At the transition-state theory on r2SCAN+rVV10 level, the reaction [C9H22NO3Si]* + Ru(tmm)(CO)3 → [C9H22NO3Si]Ru(tmm)(CO)2* + CO (Ru(tmm)(CO)3 = tricarbonyl(trimethylenemethane)ruthenium) at a full inhibitor layer of (3-aminopropyl)triethoxysilane (bound by APTES → SiC9H22NO3* + ½ H2; 1.3 per nm²) on bare Ru(0001) (1.57 nm² cell, gas at 10 Pa) (remark: not checked against measurements; from a constrained structure, not a true saddle; with estimated vibrations) shows a log10(A / s⁻¹) for the reaction from the adsorbed state at 250 °C of 12.5 and a lg(k/s⁻¹) for the reaction starting from the adsorbed state, 250 °C of -10.3.

According to transition-state theory on r2SCAN+rVV10, the reaction [C4H9S]* + ZrCl4 → Cl* + [C4H9S]ZrCl3 at a full inhibitor layer of butanethiol (bound by BuSH → C4H9S* + ½ H2; 6.1 per nm²) on bare W(110) surface (1.48 nm² cell, gas at 10 Pa) (remark: not checked against measurements; from a constrained structure, not a true saddle; the top may be a constrained point on the way into the layer; with estimated vibrations) has a log10(A / s⁻¹) for the reaction from the adsorbed state at 250 °C of 12.1 and a lg(k/s⁻¹) for the reaction starting from the adsorbed state, 250 °C of -24.2.

According to transition-state theory on r2SCAN+rVV10, the reaction [C6H5N]H* + Ru(EtCp)(NC4H4) → [C6H5N]Ru(NC4H4)* + EtCpH (Ru(EtCp)(NC4H4) = (ethylcyclopentadienyl)(pyrrolyl)ruthenium) at a full inhibitor layer of aniline (bound by aniline → C6H6N* + ½ H2; 4.5 per nm²), less one molecule per cell, on bare TiN(100) (1.78 nm² cell, gas at 10 Pa) (remark: not checked against measurements; from a constrained structure, not a true saddle; with estimated vibrations) has a log10(A / s⁻¹) for the reaction from the adsorbed state at 250 °C of 13.1 and a lg(k/s⁻¹) for the reaction starting from the adsorbed state, 250 °C of -16.7.

According to transition-state theory on r2SCAN+rVV10, the reaction HfCl4 → HfCl3* + Cl* at a full inhibitor layer of pinacolborane (bound by HBpin + H* → BC6H12O2* + H2; 3.3 per nm²), less one molecule per cell, on amorphous HfO2 with 6.7 OH per nm² (1.19 nm² cell, gas at 10 Pa) (remark: not checked against measurements; from a constrained structure, not a true saddle; one patch of a glass that a learned potential made; the top may be a constrained point on the way into the layer; with estimated vibrations) has a log10(A / s⁻¹) for the reaction from the adsorbed state at 250 °C of 12.5 and a lg(k/s⁻¹) for the reaction starting from the adsorbed state, 250 °C of 12.8.